Simulation summary

| Compound | Space group | Method | Remark | Magnetic moment [μB/atom] |
|---|---|---|---|---|
| SrCo₂SiP | I4mm | r2SCAN+rVV10 | the magnetic order is undecided | 0.0 |
| SrOs₂O₆ | C2/m | DFT-r2SCAN | - | 0.0 |